DFT results

1. Mg2Cu3Ge (magnesium copper germanide) (R-3m): SG4 formation energy from the elements -0.21 eV/atom
2. PtMg3Si3Ge2 (P-62m): PET-OMAD-S (machine-learned potential) C44 15.94 GPa, Voigt-Reuss-Hill Poisson ratio ν_VRH 0.405, longitudinal wave velocity of the polycrystalline aggregate 4.355 km/s, transverse wave speed c_T in a polycrystalline solid 1.738 km/s, θ_D^el 228.2 K
3. niobium indium carbide MAX phase (P6_3/mmc): DFT-HSE06 cell volume per atom 15.6 Å3/atom
4. ScZn3 (P63/mmc): DFT-HSE06 (remark: doubtful: it includes the strain energy of another functional's geometry) formation energy from the elements -0.30 eV/atom
5. AuAgSr2PSb (Cm): HSE12s (remark: doubtful) density of states within about 0.4 eV of the Fermi energy 0.049 states/eV per atom
6. ordered Mg0.5Cd0.5Se0.25S0.75 (P1): rev-vdW-DF2 effective mass of electrons 0.18 m₀
7. ordered In0.25Al0.75P0.25Sb0.75 (R3m): optPBE-vdW (remark: without LO-TO splitting) top zone-centre optical mode 404 cm-1
8. Lu8Si5C (I-4), at the lattice parameters of Sc8Si5C: DFT-r2SCAN mean NN distance 2.572 Å, average Lu-site bond length (first coordination sphere) 2.894 Å